Simulation summary

compound	space group	system	theory	surface energy γ [J/m^2]
Au1 Ba2 I1 O2	No. 166	(112̄0) facet, 4.3 Å film	MACE-MPA-0 (machine-learned potential)	0.38
C4 Nb1 Ta2 Ti1	No. 99	(110) facet, 11.0 Å film	PET-OMAD-S (machine-learned potential)	1.68